compound & case & functional & remark & result \\
\hline
hydrogenated amorphous SiCN with 39 atomic percent hydrogen (simulated as Si$_{36}$N$_{22}$C$_{28}$H$_{54}$) & reaction Si-CH3 + H2O → Si-OH + CH4 of one molecule with one Si-CH3 bond, at one 1.87 Å bond picked for a low transition state, with the attacked Si bonded to 2 N and 2 C, and the leaving C to 3 H and 1 Si at angles of 109°, 110° and 114° to the bond, in the product & r²SCAN+rVV10 & the glass is a bond-switching model & attacked-Si Bader charge 3.02 e; atoms-in-molecules (AIM) net charge of the molecule's oxygen -1.43 e \\
amorphous SiOCN with 11 at.% H (Si$_{40}$O$_{40}$N$_{18}$C$_{10}$H$_{14}$ model) & reaction Si-N + H2O → Si-OH + H-N of one molecule with one Si-N bond, at one 1.73 Å bond picked as typical, with the attacked Si bonded to 2 O, 1 N and 1 C, and the leaving N to 3 Si at angles of 116° and 118° to the bond, in the product & r²SCAN+rVV10 & the glass is a bond-switching model; the attacked bond doesn't fully break & attacked-Si Bader charge 3.10 e; net Bader charge on the departing N -2.01 e; atoms-in-molecules (AIM) net charge of the molecule's oxygen -1.41 e; atoms-in-molecules (AIM) net charge of the transferred hydrogen 0.44 e \\
amorphous SiBCN with 8 at.% H (Si$_{28}$B$_{24}$N$_{54}$C$_8$H$_{10}$ model) & reaction Si-N + NH3 → Si-NH2 + H-N of one molecule with one Si-N bond, at one 1.75 Å bond picked as typical, with the attacked Si bonded to 4 N, and the leaving N to 3 Si at angles of 99° and 125° to the bond, with the molecule beside it, before it reacts & r²SCAN+rVV10 & the glass is a bond-switching model & attacked-Si Bader charge 3.11 e; net Bader charge on the departing N -2.32 e; atoms-in-molecules (AIM) net charge of the molecule's nitrogen -1.18 e; atoms-in-molecules (AIM) net charge of the transferred hydrogen 0.41 e \\
organosilicate glass (SiCOH) with two methyl groups to three Si (modelled as Si27C18O45H54) & reaction Si-CH3 + HCl → Si-Cl + CH4 of one molecule with one Si-CH3 bond, at one 1.83 Å bond picked for a low transition state, with the attacked Si bonded to 3 O and 1 C, and the leaving C to 3 H and 1 Si at angles of 111°, 111° and 111° to the bond, with the molecule beside it, before it reacts & r²SCAN+rVV10 & the glass is a bond-switching model & attacked-Si Bader charge 3.14 e; net Bader charge on the departing C -0.79 e; atoms-in-molecules (AIM) net charge of the molecule's chlorine -0.35 e; atoms-in-molecules (AIM) net charge of the transferred hydrogen 0.34 e \\
Si$_2$N$_2$O in the amorphous state & reaction Si-N + HF → Si-F + H-N of one molecule with one Si-N bond, at one 1.75 Å bond picked as typical, with the attacked Si bonded to 1 O and 3 N, and the leaving N to 3 Si at angles of 87° and 134° to the bond, in the product & r²SCAN+rVV10 & a learned potential made the glass; other bonds change too & attacked-Si Bader charge 3.18 e; net Bader charge on the departing N -1.97 e; atoms-in-molecules (AIM) net charge of the molecule's fluorine -0.86 e; atoms-in-molecules (AIM) net charge of the transferred hydrogen 0.46 e \\
Si$_{52}$N$_{56}$H$_{16}$ supercell representing Si-rich amorphous SiN:H with 13 at% H & reaction Si-N + NH3 → Si-NH2 + H-N of one molecule with one Si-N bond, at one 1.78 Å bond picked as typical, with the attacked Si bonded to 3 N and 1 Si, and the leaving N to 3 Si at angles of 116° and 122° to the bond, at the transition state & r²SCAN+rVV10 & the glass is a bond-switching model; the attacked bond doesn't fully break & attacked-Si Bader charge 2.53 e; net Bader charge on the departing N -2.15 e; atoms-in-molecules (AIM) net charge of the molecule's nitrogen -1.46 e; atoms-in-molecules (AIM) net charge of the transferred hydrogen 0.50 e \\
organosilicate glass (SiCOH) with CH3/Si = 1 (Si$_{22}$C$_{22}$O$_{33}$H$_{66}$ model) & reaction Si-CH3 + H2 → Si-H + CH4 of one molecule with one Si-CH3 bond, at one 1.85 Å bond picked for a low product, with the attacked Si bonded to 3 O and 1 C, and the leaving C to 3 H and 1 Si at angles of 110°, 110° and 113° to the bond, before the molecule comes & r²SCAN+rVV10 & the glass is a bond-switching model & attacked-Si Bader charge 3.15 e; net Bader charge on the departing C -0.75 e \\
hydrogenated amorphous SiCN with 21 atomic percent hydrogen (simulated as Si$_{46}$N$_{32}$C$_{26}$H$_{28}$) & reaction Si-H + HF → Si-F + H2 of one molecule with one Si-H bond, at one 1.47 Å bond picked for a low transition state, with the attacked Si bonded to 1 H, 2 N and 1 C, and the leaving H to 1 Si, before the molecule comes & r²SCAN+rVV10 & the glass is a bond-switching model & attacked-Si Bader charge 2.86 e; net Bader charge on the departing H -0.67 e \\
non-crystalline SiC hydrogenated to 42 at.% H (cell formula Si$_{40}$C$_{44}$H$_{60}$) & reaction Si-C + H2O → Si-OH + H-C of one molecule with one Si-C bond, at one 1.88 Å bond picked as typical, with the attacked Si bonded to 4 C, and the leaving C to 2 H and 2 Si at angles of 107°, 108° and 111° to the bond, at the transition state & r²SCAN+rVV10 & the glass is a bond-switching model & attacked-Si Bader charge 2.74 e; net Bader charge on the departing C -1.26 e; atoms-in-molecules (AIM) net charge of the molecule's oxygen -1.31 e; atoms-in-molecules (AIM) net charge of the transferred hydrogen 0.40 e \\
amorphous phosphosilicate with a 1:8 phosphorus-to-silicon atom ratio (represented by Si$_{32}$P$_4$O$_{74}$) & reaction Si-O + HF → Si-F + H-O of one molecule with one Si-O bond, at one 1.6 Å bond picked as typical, with the attacked Si bonded to 4 O, and the leaving O to 2 Si at an angle of 156° to the bond, in the product & r²SCAN+rVV10 & the glass is a bond-switching model & attacked-Si Bader charge 3.28 e; net Bader charge on the departing O -1.46 e; atoms-in-molecules (AIM) net charge of the molecule's fluorine -0.85 e; atoms-in-molecules (AIM) net charge of the transferred hydrogen 0.66 e \\
a-SiN:H with 20 at.% H (Si$_{44}$N$_{62}$H$_{26}$ model) & reaction Si-N + H2S → Si-SH + H-N of one molecule with one Si-N bond, at one 1.75 Å bond picked as typical, with the attacked Si bonded to 4 N, and the leaving N to 3 Si at angles of 112° and 124° to the bond, before the molecule comes & r²SCAN+rVV10 & the glass is a bond-switching model & attacked-Si Bader charge 3.09 e; net Bader charge on the departing N -2.28 e \\
methyl-terminated OSG (SiCOH) with Me/Si ≈ 0.33 (Si$_{30}$C$_{10}$O$_{55}$H$_{30}$ cell) & reaction Si-O + NH3 → Si-NH2 + H-O of one molecule with one Si-O bond, at one 1.63 Å bond picked for a low transition state, with the attacked Si bonded to 4 O, and the leaving O to 2 Si at an angle of 126° to the bond, in the product & r²SCAN+rVV10 & the glass is a bond-switching model & attacked-Si Bader charge 3.22 e; net Bader charge on the departing O -1.53 e; atoms-in-molecules (AIM) net charge of the molecule's nitrogen -1.60 e; atoms-in-molecules (AIM) net charge of the transferred hydrogen 0.66 e \\
amorphous SiO$_2$ with one OH group per six Si atoms (Si$_{36}$O$_{75}$H$_6$ model) & reaction Si-O + NH3 → Si-NH2 + H-O of one molecule with one Si-O bond, at one 1.64 Å bond picked for a low transition state, with the attacked Si bonded to 4 O, and the leaving O to 2 Si at an angle of 120° to the bond, before the molecule comes & r²SCAN+rVV10 & the glass is a bond-switching model & attacked-Si Bader charge 3.26 e; net Bader charge on the departing O -1.62 e \\
SiO$_2$ in the amorphous state & reaction Si-O + HF → Si-F + H-O of one molecule with one Si-O bond, at one 1.62 Å bond picked as typical, with the attacked Si bonded to 4 O, and the leaving O to 2 Si at an angle of 128° to the bond, at the transition state & r²SCAN+rVV10 & a learned potential made the glass & attacked-Si Bader charge 3.27 e; net Bader charge on the departing O -1.57 e; atoms-in-molecules (AIM) net charge of the molecule's fluorine -0.80 e; atoms-in-molecules (AIM) net charge of the transferred hydrogen 0.69 e \\